When Cs$_2$LiAl$_3$F$_{12}$ (R-3m) is calculated with DFT (r2SCAN), the m$_e$* (DOS) is 0.50 m₀, the 300 K effective density of conduction-band states N$_C$ is 9e+18 per cm³, the E$_{CB2}$ − E$_{CB1}$ is 1.42 eV, the hole effective mass is 13 m₀, the hole DOS effective mass is 23 m₀ and the valence band effective density of states N$_v$ at room temperature is 2.8e+21 per cm³. When Cs$_6$H$_5$F (C2/m) is calculated with r2SCAN+rVV10, the m$_e$* (DOS) is 1.3 m₀, the 300 K effective density of conduction-band states N$_C$ is 3.8e+19 per cm³, the E$_{CB2}$ − E$_{CB1}$ is 0.50 eV, the hole effective mass is 1.2 m₀, the hole DOS effective mass is 2.3 m₀ and the valence band effective density of states N$_v$ at room temperature is 8.9e+19 per cm³. When C14H9NOS (P21) is calculated with r2SCAN+rVV10, the m$_e$* (DOS) is 7.1 m₀, the 300 K effective density of conduction-band states N$_C$ is 4.8e+20 per cm³, the E$_{CB2}$ − E$_{CB1}$ is 0.00 eV, the hole effective mass is 15 m₀, the hole DOS effective mass is 9.2 m₀ and the valence band effective density of states N$_v$ at room temperature is 7e+20 per cm³. When Na$_3$LiZnTeO$_6$ (C2) is calculated with DFT (r2SCAN), the m$_e$* (DOS) is 0.44 m₀, the 300 K effective density of conduction-band states N$_C$ is 7.2e+18 per cm³, the E$_{CB2}$ − E$_{CB1}$ is 3.76 eV, the hole effective mass is 7.9 m₀, the hole DOS effective mass is 22 m₀ and the valence band effective density of states N$_v$ at room temperature is 2.6e+21 per cm³. When Rb$_3$TaPo$_2$S$_2$ (Fmm2) is calculated with r2SCAN+rVV10, the m$_e$* (DOS) is 1.3 m₀, the 300 K effective density of conduction-band states N$_C$ is 3.5e+19 per cm³, the E$_{CB2}$ − E$_{CB1}$ is 0.19 eV, the hole effective mass is 0.91 m₀, the hole DOS effective mass is 2.2 m₀ and the valence band effective density of states N$_v$ at room temperature is 8.2e+19 per cm³. We ran r2SCAN+U on BaNi$_2$Sc$_8$O$_{15}$ (Cmc2$_1$) and found that its m$_e$* (DOS) is 16 m₀, its 300 K effective density of conduction-band states N$_C$ is 1.6e+21 per cm³, its energy offset of the next same-spin conduction band is 0.00 eV, its hole effective mass is 38 m₀, its hole DOS effective mass is 18 m₀ and its valence band effective density of states N$_v$ at room temperature is 2e+21 per cm³. When LiFe(SO$_4$)(OH) (P2$_1$/c) is calculated with r2SCAN+U, the m$_e$* (DOS) is 24 m₀, the 300 K effective density of conduction-band states N$_C$ is 3e+21 per cm³, the energy offset of the next same-spin conduction band is 0.01 eV, the hole DOS effective mass is 19 m₀, the valence band effective density of states N$_v$ at room temperature is 2.1e+21 per cm³ and the ΔE to next VB (same spin) is 0.09 eV. We ran r2SCAN+U+rVV10 on Mn$_3$VI$_8$ (R-3m) and found that its m$_e$* (DOS) is 3.4 m₀, its 300 K effective density of conduction-band states N$_C$ is 1.6e+20 per cm³, its energy offset of the next same-spin conduction band is 0.00 eV, its hole effective mass is 1.9 m₀, its hole DOS effective mass is 3.8 m₀ and its valence band effective density of states N$_v$ at room temperature is 1.8e+20 per cm³. When K2PaBr2Cl4 (I4/mmm) is calculated with r2SCAN+rVV10, the m$_e$* (DOS) is 8.2 m₀, the 300 K effective density of conduction-band states N$_C$ is 5.9e+20 per cm³, the energy offset of the next same-spin conduction band is 0.01 eV, the energy separation to the opposite-spin conduction band minimum is 0.45 eV, the hole DOS effective mass is 24 m₀ and the valence band effective density of states N$_v$ at room temperature is 2.9e+21 per cm³. When Rb$_2$Li$_2$CeTe$_4$ (C2/m) is calculated with r2SCAN+rVV10, the m$_e$* (DOS) is 32 m₀, the 300 K effective density of conduction-band states N$_C$ is 4.6e+21 per cm³, the E$_{CB2}$ − E$_{CB1}$ is 0.00 eV, the hole effective mass is 2.0 m₀, the hole DOS effective mass is 4.2 m₀ and the valence band effective density of states N$_v$ at room temperature is 2.2e+20 per cm³. We ran r2SCAN+U on LaCrSbO6 (Cc) and found that its m$_e$* (DOS) is 12 m₀, its 300 K effective density of conduction-band states N$_C$ is 1.1e+21 per cm³, its energy offset of the next same-spin conduction band is 0.00 eV, its hole effective mass is 8.3 m₀, its hole DOS effective mass is 6.3 m₀ and its valence band effective density of states N$_v$ at room temperature is 4e+20 per cm³. We ran r2SCAN+rVV10 on Ga$_2$AmSe$_4$ (Cccm) and found that its m$_e$* (DOS) is 0.32 m₀, its 300 K effective density of conduction-band states N$_C$ is 4.6e+18 per cm³, its energy offset of the next same-spin conduction band is 1.05 eV, its hole effective mass is 39 m₀, its hole DOS effective mass is 26 m₀ and its valence band effective density of states N$_v$ at room temperature is 3.4e+21 per cm³. We ran DFT (r2SCAN) on Li$_3$CeSc$_2$Se$_6$ (C2/m) and found that its m$_e$* (DOS) is 0.88 m₀, its 300 K effective density of conduction-band states N$_C$ is 2.1e+19 per cm³, its energy offset of the next same-spin conduction band is 0.23 eV, its energy separation to the opposite-spin conduction band minimum is 0.05 eV, its hole DOS effective mass is 23 m₀ and its valence band effective density of states N$_v$ at room temperature is 2.8e+21 per cm³. We ran r2SCAN+rVV10 on AgScUSe$_4$ (Imma) and found that its m$_e$* (DOS) is 7.0 m₀, its 300 K effective density of conduction-band states N$_C$ is 4.7e+20 per cm³, its energy offset of the next same-spin conduction band is 0.00 eV, its hole effective mass is 1.8 m₀, its hole DOS effective mass is 2.2 m₀ and its valence band effective density of states N$_v$ at room temperature is 8e+19 per cm³. We ran r2SCAN+U on LuMnO$_3$ (P6$_3$cm) and found that its m$_e$* (DOS) is 1.0 m₀, its 300 K effective density of conduction-band states N$_C$ is 2.6e+19 per cm³, its energy offset of the next same-spin conduction band is 0.00 eV, its energy separation to the opposite-spin conduction band minimum is 0.61 eV, its hole effective mass is 5.9 m₀ and its hole DOS effective mass is 5.3 m₀. We ran DFT (r2SCAN) on CsNaNbF$_6$ (P-31c) and found that its m$_e$* (DOS) is 31 m₀, its 300 K effective density of conduction-band states N$_C$ is 4.3e+21 per cm³, its energy offset of the next same-spin conduction band is 0.00 eV, its energy separation to the opposite-spin conduction band minimum is 0.45 eV, its hole DOS effective mass is 23 m₀ and its valence band effective density of states N$_v$ at room temperature is 2.8e+21 per cm³. We ran DFT (r2SCAN) on CsAcTiO$_4$ (P2$_1$/m) and found that its m$_e$* (DOS) is 0.59 m₀, its 300 K effective density of conduction-band states N$_C$ is 1.1e+19 per cm³, its E$_{CB2}$ − E$_{CB1}$ is 0.42 eV, its hole effective mass is 6.9 m₀, its hole DOS effective mass is 12 m₀ and its valence band effective density of states N$_v$ at room temperature is 1.1e+21 per cm³. When TaOBr$_2$Cl (C2/m) is calculated with r2SCAN+rVV10, the m$_e$* (DOS) is 4.7 m₀, the 300 K effective density of conduction-band states N$_C$ is 2.6e+20 per cm³, the E$_{CB2}$ − E$_{CB1}$ is 0.01 eV, the hole effective mass is 2.5 m₀, the hole DOS effective mass is 4.3 m₀ and the valence band effective density of states N$_v$ at room temperature is 2.2e+20 per cm³. We ran r2SCAN+rVV10 on C$_{24}$H$_{12}$B$_2$N$_4$S$_4$ (P-1) and found that its m$_e$* (DOS) is 4.0 m₀, its 300 K effective density of conduction-band states N$_C$ is 2e+20 per cm³, its E$_{CB2}$ − E$_{CB1}$ is 2.24 eV, its hole effective mass is 2.4 m₀, its hole DOS effective mass is 5.5 m₀ and its valence band effective density of states N$_v$ at room temperature is 3.2e+20 per cm³. We ran DFT (r2SCAN) on Ac$_3$NpO$_7$ (Cmcm) and found that its m$_e$* (DOS) is 5.2 m₀, its 300 K effective density of conduction-band states N$_C$ is 3e+20 per cm³, its energy offset of the next same-spin conduction band is 0.01 eV, its energy separation to the opposite-spin conduction band minimum is 0.47 eV, its hole effective mass is 5.6 m₀ and its hole DOS effective mass is 3.0 m₀. We ran r2SCAN+rVV10 on Na$_2$YAcS$_4$ (P2/m) and found that its m$_e$* (DOS) is 0.71 m₀, its 300 K effective density of conduction-band states N$_C$ is 1.5e+19 per cm³, its E$_{CB2}$ − E$_{CB1}$ is 0.16 eV, its hole effective mass is 1.7 m₀, its hole DOS effective mass is 5.2 m₀ and its valence band effective density of states N$_v$ at room temperature is 3e+20 per cm³. We ran r2SCAN+rVV10 on BiInCl$_4$ (C2/c) and found that its m$_e$* (DOS) is 1.2 m₀, its 300 K effective density of conduction-band states N$_C$ is 3.5e+19 per cm³, its E$_{CB2}$ − E$_{CB1}$ is 0.33 eV, its hole effective mass is 1.5 m₀, its hole DOS effective mass is 1.7 m₀ and its valence band effective density of states N$_v$ at room temperature is 5.7e+19 per cm³. When Rb$_3$AuS$_2$ (R-3c) is calculated with r2SCAN+rVV10, the m$_e$* (DOS) is 0.62 m₀, the 300 K effective density of conduction-band states N$_C$ is 1.2e+19 per cm³, the E$_{CB2}$ − E$_{CB1}$ is 0.78 eV, the hole effective mass is 7.8 m₀, the hole DOS effective mass is 10 m₀ and the valence band effective density of states N$_v$ at room temperature is 8e+20 per cm³. We ran r2SCAN+rVV10 on Rb3CeHo2S6 (C2/m) and found that its m$_e$* (DOS) is 0.99 m₀, its 300 K effective density of conduction-band states N$_C$ is 2.5e+19 per cm³, its energy offset of the next same-spin conduction band is 0.17 eV, its energy separation to the opposite-spin conduction band minimum is 0.06 eV, its hole DOS effective mass is 21 m₀ and its valence band effective density of states N$_v$ at room temperature is 2.3e+21 per cm³. We ran DFT (r2SCAN) on NaCu(SO$_4$)$_2$ (C2/m) and found that its m$_e$* (DOS) is 7.0 m₀, its 300 K effective density of conduction-band states N$_C$ is 4.6e+20 per cm³, its energy offset of the next same-spin conduction band is 0.07 eV, its hole effective mass is 2.8 m₀, its hole DOS effective mass is 3.3 m₀ and its valence band effective density of states N$_v$ at room temperature is 1.5e+20 per cm³. When KAgNpTe$_3$ (Cmcm) is calculated with r2SCAN+rVV10, the m$_e$* (DOS) is 10 m₀, the 300 K effective density of conduction-band states N$_C$ is 8.1e+20 per cm³, the energy offset of the next same-spin conduction band is 0.00 eV, the hole effective mass is 1.7 m₀, the hole DOS effective mass is 4.4 m₀ and the valence band effective density of states N$_v$ at room temperature is 2.3e+20 per cm³. When SrNiNpS$_3$ (Cmcm) is calculated with DFT (r2SCAN), the m$_e$* (DOS) is 0.53 m₀, the 300 K effective density of conduction-band states N$_C$ is 9.8e+18 per cm³, the energy offset of the next same-spin conduction band is 0.45 eV, the energy separation to the opposite-spin conduction band minimum is 0.90 eV, the hole effective mass is 2.5 m₀ and the hole DOS effective mass is 2.1 m₀. When K3TbDy2O6 (C2/m) is calculated with DFT (r2SCAN), the m$_e$* (DOS) is 1.5 m₀, the 300 K effective density of conduction-band states N$_C$ is 4.6e+19 per cm³, the E$_{CB2}$ − E$_{CB1}$ is 0.75 eV, the hole effective mass is 2.1 m₀, the hole DOS effective mass is 4.1 m₀ and the valence band effective density of states N$_v$ at room temperature is 2.1e+20 per cm³. When Cs$_2$Zn$_2$O$_3$ (C2/m) is calculated with DFT (r2SCAN), the m$_e$* (DOS) is 0.35 m₀, the 300 K effective density of conduction-band states N$_C$ is 5.1e+18 per cm³, the E$_{CB2}$ − E$_{CB1}$ is 1.95 eV, the hole effective mass is 2.3 m₀, the hole DOS effective mass is 4.9 m₀ and the valence band effective density of states N$_v$ at room temperature is 2.7e+20 per cm³. When (N$_2$)(AsF$_5$) (P1) is calculated with r2SCAN+rVV10, the m$_e$* (DOS) is 1.6 m₀, the 300 K effective density of conduction-band states N$_C$ is 5.2e+19 per cm³, the E$_{CB2}$ − E$_{CB1}$ is 1.97 eV, the hole effective mass is 27 m₀, the hole DOS effective mass is 31 m₀ and the valence band effective density of states N$_v$ at room temperature is 4.4e+21 per cm³. When CuSc$_5$S$_8$ (F-43m) is calculated with DFT (r2SCAN), the m$_e$* (DOS) is 1.4 m₀, the 300 K effective density of conduction-band states N$_C$ is 4.1e+19 per cm³, the E$_{CB2}$ − E$_{CB1}$ is 0.00 eV, the hole effective mass is 2.4 m₀, the hole DOS effective mass is 6.5 m₀ and the valence band effective density of states N$_v$ at room temperature is 4.1e+20 per cm³. When Pm2NpN4 (Pbam) is calculated with DFT (r2SCAN), the m$_e$* (DOS) is 2.7 m₀, the 300 K effective density of conduction-band states N$_C$ is 1.1e+20 per cm³, the energy offset of the next same-spin conduction band is 0.00 eV, the hole effective mass is 8.4 m₀, the hole DOS effective mass is 8.3 m₀ and the valence band effective density of states N$_v$ at room temperature is 6e+20 per cm³.